Simulation summary

According to rev-vdW-DF2//r2SCAN+rVV10, the reaction Sn* + 4 F* + CH3CN(g) → Sn vacancy + SnF4(CH3CN)(g) at a top Sn atom (originally bonded to 6 F) on (001) SnF4 (cell area 1.65 nm²) (remark: not checked against measurements) has an overall reaction energy per removed atom of 2.56 eV.
According to rev-vdW-DF2//r2SCAN+rVV10, the etch reaction FeCl2(s) + Hhfac(g) → FeCl(hfac)(g) + HCl(g) of solid FeCl2 in C2/m (remark: only r2SCAN+rVV10 has a lab check's verdict) has an overall reaction energy per removed atom of 1.50 eV.